Q: What does r2SCAN give for Hf2CuGa3 (Cm)?
A: The redness a* less yellowness b* is 3.7.

Task: estimate the r2SCAN, Reuss's bound at 300 K result for InAlO3 (P63/mmc).
Answer: Reuss bulk modulus at 300 K by r2SCAN 200.5 GPa

Task: estimate the HSE06 result for chalcopyrite LiInSe2 (I-42d).
Answer: energy of formation -1.01 eV per atom

Task: estimate the Meep, on r2SCAN result for LuMn6Ge6 (P6/mmm).
Answer: wire-grid extinction ratio at 365 nm 34.9 dB and wire-grid transmittance at 365 nm 64 %

Q: What does r2SCAN+rVV10 give for BaMgGe (P4/nmm)?
A: The net moment is 0.00 μB per atom.

Task: estimate the r2SCAN result for the (10-12) face of W5Si3N (P6_3/mcm).
Answer: surface energy 1.75 J/m²

Experiment gives Ba2InSbTe5 (orthorhombic) a density of 6 g/cm³ (153 K, calculated from X-ray cell).
Q: What does r2SCAN+rVV10 give for Ba2InSbTe5 (Pnma)?
A: The density is 5.86 g/cm³, the energy above competing phases is -13 meV/atom and the cohesive energy is 3.62 eV/atom.

Q: What does DD-r2SCANH with spin-orbit coupling give for BaLaCuTe3 (Pnma)?
A: The theoretical band gap is 1.48 eV.